DFT results

compound, space group, system, method, remark, result
2H-WS2, P63/mmc, "Ti on W's site, 2H polytype, at the measured lattice, charge 0, atom: Ti with 6 S at 2.40 Å, part of the defect", r2SCAN ΔSCF, "such values missed their lab check, which had only other elements", initial-state part of the Ti 2p shift (relative to Ti on W's site at charge -2) 1.04 eV
baddeleyite (zirconia), -, "(Ti_Zr + Ge_Zr) complex, charge -2, atom: Ti with 7 O at 1.85 to 2.37 Å, part of the defect", r2SCAN ΔSCF, "such values missed their lab check, which had only other elements", initial-state part of the Ti 2p shift (relative to Ti on Zr's site at charge 0) -0.64 eV